Calculated properties

AuInO2 (space group P6_3/mmc, #194)
functional: r2SCAN
elastic shear modulus: 36 GPa
modulus of elasticity: 99 GPa

Al2CS (space group I-42d, #122)
functional: Boltzmann equation in r2SCAN
wave-like tunneling fraction of the lattice thermal conductivity at room temperature from the Boltzmann transport equation with r2SCAN: 0.40 %
r2SCAN Boltzmann-transport lattice thermal conductivity anisotropy (highest/lowest direction) at room temperature: 1.12
worst-direction phonon thermal conductivity kph at room temperature (Boltzmann transport, r2SCAN): 62.12 W/mK
average frequency-normalised phonon linewidth at room temperature (Boltzmann transport, r2SCAN): 0.29 %
mean κ_lat at room temperature obtained by solving the phonon Boltzmann equation with r2SCAN force constants: 64.55 W/mK
mean phonon thermal conductivity κph at room temperature and 20 nm grain size calculated with the r2SCAN functional: 11.7 W/mK

Gd2HgO4 (space group P-3m1)
functional: r2SCAN
B0: 116 GPa

CdO4Sr3 (space group Pm-3m, #221)
functional: r2SCAN
average volume per atom: 16.1 Å3/atom

Sc5Zr3N8 (space group R-3m)
functional: r2SCAN
maximum phonon frequency ω_max at the Gamma point (no NAC): 607 1/cm
frequency of the lowest-lying optical mode: 176 1/cm
root mean square phonon frequency ω_rms: 401 1/cm

Cu2MgSe4Si (space group Pmn2_1, #31)
functional: r2SCAN
mass per unit volume: 4.68 g/cc
energy above the convex hull of competing phases: 14 meV per atom
cohesive energy of the solid: 3.68 eV/atom
experimental value: density = 4.676 g/cm³ (orthorhombic, single crystal, calculated from X-ray cell)

AlCdSbTe (space group R3m, #160)
functional: HSE06
calculated direct gap Eg^dir: 1.78 eV

AsGaS3 (space group Cmc2_1, #36)
functional: HSE06+D3
heat of formation: -0.39 eV/atom

Mg3O8V2 (space group Cmce, #64)
functional: strained cells' levels (r2SCAN, without spin-orbit coupling)
electron DP constant: 0.5 eV

MnNaO4V (space group Pnma, #62)
functional: HSE06, on the structure from r2SCAN+U
ion-clamped dielectric constant: 3.79

C3Ti2Zr2 (space group C2/m, #12), (101)-oriented surface
functional: r2SCAN
work function Φ: 3.47 eV

Al3RuSi2Y3 (space group P-62m, #189), (10-10)-oriented surface
functional: r2SCAN
work function Φ: 2.97 eV

Ca3KPd8 (space group R3m, #160)
functional: PBEsol
resistivity ρ at 300 K: 19.7 μΩ-cm

GeRa2 (space group Pnma, #62)
functional: r2SCAN
MFP below which phonons contribute 50% of κ_lat at room temperature (r²SCAN, BTE): 13.9 nm
τ_4ph⁻¹/τ_tot⁻¹ for heat-carrying modes (r2SCAN-BTE, T = 300 K): 10.8 %

orthorhombic perovskite HfO3Sr (space group Pnma, #62)
functional: PBEsol
ε_CBM − ε for the electron polaron eigenvalue ε of the polaron equations: 0.00 eV
maximum atomic displacement around the self-trapped electron: 0.000 Å
electron self-trapping energy from the polaron equations: 0.00 eV
STH level depth (ab initio polaron equations): 1.79 eV
maximum atomic displacement around the self-trapped hole: 0.15 Å
hole polaron radius r_rms: 1.97 Å

BN (space group Fmm2, #42), (010)-oriented surface
functional: r2SCAN+rVV10
ionization energy: 5.91 eV